Calculated properties

Cd2SnSe3S (Cm)
functional: DFT-HSE06
alloy formation enthalpy from the I-42m parent compounds Cd2SnSe4 and Cd2SnS4: 1.697 meV atom⁻¹